DFT results

PET-OMAD-S (machine-learned potential) run on tetragonal intermetallic HfIr2In in I4/mmm finished: volume per atom = 16.6 Å^3/atom
PET-OMat-S (machine-learned potential) run on monoclinic Zn2HgCdMg2Te6 in P2, under biaxial strain of -2.4% in the (001) plane finished: volume per atom = 29.0 Å^3/atom
r²SCAN+D3(BJ) run on 1T-HfTe2 in P-3m1, under an applied pressure of 0.5 GPa finished: volume per atom = 30.2 Å^3/atom
mBEEF run on tetragonal cadmium tin arsenide CdSnAs2 in P-4m2 finished: volume per atom = 28.6 Å^3/atom
GGA-PBEsol run on tetragonal AlGaInBAs4 in I-4 finished: volume per atom = 21.2 Å^3/atom
rev-vdW-DF2 run on Ti2NbAlC2 in P63mc finished: volume per atom = 12.9 Å^3/atom
GGA-PBEsol run on orthorhombic indium aluminum antimonide InAl2Sb3 in Pmn2_1 finished: volume per atom = 31.0 Å^3/atom
r²SCAN run on monoclinic Pb6Se3TeS2 in C2/m finished: volume per atom = 29.4 Å^3/atom